formula	system	theory	remark	d$_{TS}$(Hf–N) of the bond cleaved in the reaction [Å]	lower bound on the imaginary frequency of the transition state [cm-1]
uncovered WC(0001) terminated by W	reaction HfCp(NMe2)3 → Hf(C5H5)(NMe2)2* + NMe2* (HfCp(NMe2)3 = (cyclopentadienyl)tris(dimethylamido)hafnium), surface cell area 0.88 nm²	r²SCAN+rVV10	crowded by its periodic images	2.83	214